Calculations on Ta2B (tantalum boride) [I4/mcm, tetragonal] with SCAN+rVV10 yield a N(E) within ~0.4 eV of E_F of 0.417 states/eV per atom. With BEEF-vdW, we obtain for the (001) surface plane of TiPd2 intermetallic [I4/mmm, tetragonal] (film thickness 12.9 Å) (remark: doubtful: it includes the strain energy of another functional's geometry) a γ_surf of 1.52 J/m2. With DFT (LDA), we obtain for Zr6MoAg [C2/m] (remark: doubtful: it includes the strain energy of another functional's geometry) a heat of formation of -0.02 eV atom⁻¹. With rev-vdW-DF2, we obtain for a sheet of MoReSe4 [Cm] (2 layers) an electron work function of 4.47 eV. With DFT-HSE06, we obtain for Mg2FeGa3 intermetallic [P63/mmc, hexagonal] a N(E) within ~0.4 eV of E_F of 0.245 states/eV per atom, a spin polarization near the Fermi level of -6.98 % and a largest local spin magnetic moment μ_spin of 2.602 μ_B. With DFT-r2SCAN, we obtain for the (101) surface of Ti4CuBi2 [I4/mcm] (8.7 Å film) an average nearest-neighbour interatomic distance of 2.598 angstrom, a film thickness (nucleus to nucleus) of 7.752 angstrom and a closest atom–atom distance of 2.384 angstrom. With DFT-HSE06, we obtain for N substituting for O (site 3 of 7) in La2Zr2GeO9 [C2/m] (1 in 18) a calculated widest gap in the density of states around E_F of 2.561 eV, a calculated HOMO-LUMO energy gap ΔE_HL of 2.561 eV, a net spin magnetic moment per cell of 1 μ_B and a largest local spin magnetic moment μ_spin of 0.633 μ_B. Calculations on Cu2MnSiS4 [I-42m, tetragonal] with DFT-r2SCAN yield a CBM effective mass of 1.94 m_0. Calculations on Pt2Pd4In intermetallic [C2/m, monoclinic] with r²SCAN+SOC (remark: doubtful: it includes the strain energy of another functional's geometry) yield a heat of formation of -0.30 eV atom⁻¹. With DFT-r2SCAN, we obtain for the (010) surface of TeO2 [Fdd2] (7.9 Å film) a γ_surf of 0.49 J/m2. Calculations on Ta substituting for Cu in Cu2ZnSnS4 [I-42m] (1 in 8) with DFT-HSE06 yield a calculated widest gap in the density of states around E_F of 0.434 eV and a calculated HOMO-LUMO energy gap ΔE_HL of 0.000 eV. With SevenNet-0 (machine-learned potential), we obtain for Te_S in BiGaO2S [P4mm, tetragonal] (1 out of 6) a substitutional energy of 1.57 eV. With DFT-r2SCAN, we obtain for ordered Zr0.75Ti0.25CoNiZn [I-42m, tetragonal] a cell volume per atom of 13.2 A^3/atom. Calculations on Tl_Cd (site 4 of 4) in ordered Cd0.5Zn0.5S0.125Se0.875 [Pm, monoclinic] (1 out of 8) with DFT-r2SCAN yield a lattice parameter along the a axis of 6.779 angstrom, a b-axis length of 4.123 angstrom, a unit cell dimension c of 14.65 angstrom, a doped-site bond distance d_avg, averaged over the 4 nearest neighbours of 2.816 angstrom and a change in cell volume per atom of 1.500 %. With SCAN+rVV10, we obtain for the (010) surface plane of Ca2ZrO4 (calcium zirconium oxide) [Pbam, orthorhombic] (film thickness 4.9 Å) a calculated E_g of 3.69 eV. Calculations on LaYSeS(11-20) [R3m, rhombohedral] (film thickness 12.1 Å) with DFT-r2SCAN yield an electron work function of 2.33 eV. With DFT-r2SCAN, we obtain for As_Si in sillimanite (Al2SiO5) [Pnma, orthorhombic] (1 out of 4) a net spin magnetic moment per cell of 1 μ_B and a largest local spin magnetic moment μ_spin of 0.209 μ_B. With r²SCAN+rVV10, we obtain for the (100) surface of CaCoNiSi2 [I-4m2] (5.8 Å film) a γ_surf of 1.85 J/m2. Calculations on Cd_Ti (site 2 of 2) in TiAl3 intermetallic [I4/mmm, tetragonal] (with 12.5% cadmium) with DFT-HSE06 yield a N(E) within ~0.4 eV of E_F of 0.260 states/eV per atom. Calculations on the (10-11) surface plane of MoPd2 intermetallic [R-3m, rhombohedral] (film thickness 11.9 Å) with MEAM (force field) yield a γ_surf of 1.85 J/m2. With DFT-HSE06, we obtain for Se_Ge in thortveitite-type Sc2Ge2O7 (1 out of 8) a calculated widest gap in the density of states around E_F of 5.037 eV and a calculated HOMO-LUMO energy gap ΔE_HL of 5.037 eV. Calculations on Ru_Rh[0] (site 2 of 2) in Ru2Rh3CoAl6 intermetallic [I4/mmm, tetragonal] (supercell size: 24 atoms) with LAK yield a N(E) within ~0.4 eV of E_F of 0.274 states/eV per atom. With DFT-HSE06, we obtain for the (001) surface plane of LiCaSb (lithium calcium antimonide) [Pnma, orthorhombic] (film thickness 8.2 Å) a calculated E_g of 1.37 eV. With DFT-HSE06, we obtain for Mg_Zn in ZnTe (zinc telluride) [P6422, hexagonal] (1 out of 12) (remark: doubtful: it includes the strain energy of another functional's geometry) a substitutional energy of -0.88 eV. With PET-OMat-S (machine-learned potential), we obtain for Sn_Ca[0] (next to 2 In, 3 Ir and 8 Sn) in Ca2Ir2InSn3 intermetallic [Cm, monoclinic] (32-atom host supercell, chemical potentials taken from the elemental phases) an energy of formation of 1.61 eV. Calculations on Mg3SeS2 [Pm] with DFT (LDA) yield a calculated E_g of 2.76 eV. With DFT-r2SCAN, we obtain for the (100) surface of PtPdZn4 [C2/m] (4.1 Å film) (remark: doubtful) an electron work function of 3.56 eV. With DFT-r2SCAN, we obtain for Zr_Y in YGe2TaO8 [I-4m2, tetragonal] (1 out of 4) a net spin magnetic moment per cell of 0.999 μ_B and a largest local spin magnetic moment μ_spin of 0.198 μ_B. With DFT-r2SCAN, we obtain for La substituting for V in scheelite-type ScVO4 [I41/a] (1 in 8) a net spin magnetic moment per cell of 2 μ_B and a largest local spin magnetic moment μ_spin of 0.300 μ_B. With DFT-r2SCAN, we obtain for the (11-20) surface plane of Mn2ZnO6 (manganese zinc oxide) [P-31m, trigonal] (film thickness 9.6 Å) a CBM depth below vacuum of 6.92 eV. Calculations on the (10-10) surface plane of CePd2In intermetallic [P63/mmc, hexagonal] (film thickness 8.0 Å) with DFT-PBEsol yield an average nearest-neighbour interatomic distance of 2.733 angstrom, a film thickness (nucleus to nucleus) of 6.160 angstrom and a closest atom–atom distance of 2.652 angstrom. Calculations on an ultrathin sheet of SnPt3S8 (tin platinum sulfide) [P2/m, monoclinic] (1-layer) with HSE12s yield a CBM depth below vacuum of 4.51 eV.